DFT results

monoclinic HfO₂ (space group P2₁/c), lutetium replacing hafnium next to copper in an interstitial position, charge -2, atom: Cu with 4 O at 1.96 to 2.38 Å, 4 Hf at 2.55 to 2.79 Å and 1 Lu at 2.60 Å, part of the defect by r2SCAN ΔSCF (remark: such values missed their lab check, which had only other elements) -> Cu 2p XPS chemical shift vs. Cu on the Hf site (q = -3) 2.14 eV, initial-state contribution to the Cu 2p core-level shift relative to substitutional Cu on the Hf site in charge state -3 2.78 eV, core-hole screening contribution to the Cu 2p binding-energy shift with respect to substitutional Cu_Hf with charge -3 -0.64 eV
GaAs, copper replacing gallium next to selenium replacing arsenic, charge -1, atom: Cu with 3 As at 2.35 Å and 1 Se at 2.46 Å, part of the defect by PBEsol ΔSCF on r2SCAN geometries (remark: such values missed their lab check, which had only other elements; one k-point can split like atoms by about 0.3 eV) -> Cu 2p XPS chemical shift vs. Cu on the Ga site (q = -2) 0.24 eV